Calculated properties

DD-PBE0 on HSE06 geometries predicts that a substitutional Ni impurity at the Ti site (Ni_Ti) in rutile (TiO2) (charge +1, spin 1/2, about C1 symmetry, nucleus: Ni with 6 O at 1.85 to 1.89 Å, part of the defect, 1.85 Å from the atom with the most spin) (remark: transition-metal guests' couplings missed their lab check; this charge is never the stable one; the ground state is unsure) has a ⁶¹Ni isotropic hyperfine coupling constant a_iso of 16.2 MHz and a ⁶¹Ni anisotropic hyperfine coupling (A∥ − A_iso)/2 of -2.61 MHz.